1. Zr32N43 (P-1): r2SCAN meta-GGA volume 13.7 Å³/atom
2. CsH3SSe (Cm, #8): r2SCAN meta-GGA EST (hole) 0.83 eV, ε_STH − ε_VBM 2.49 eV